Simulation summary

Within harmonic transition-state theory on optB88-vdW//rev-vdW-DF2, the reaction Al(C2H5)2(EtCp)* → Al(C2H5)2* + (EtCp)* on Al-terminated NiAl(100) (remark: the same calculation in rev-vdW-DF2 missed its lab check on barriers) is found to have a log10 of the site-normalized backward rate constant in s⁻¹ at unit coverages, 300 °C of 0.6 and a log₁₀ of the surface reaction probability per collision from the gas phase at 300 °C of 0.0.
SiH2Cl2 adsorbed on hydroxylated monoclinic ZrO2(-111), with 2.3 terminal OH, 2.3 bridging OH and 2.3 H2O per nm² (coverage 0.75 per nm², intact) was studied in ωB97M-V//r2SCAN+rVV10 (remark: not checked against measurements; partly dissociated, with a bond stretched by over 18%; at best metastable, as a reacted form is lower in r2SCAN+rVV10; a bond of the surface opens), where its ΔE_ads (negative means binding) equals -1.45 eV.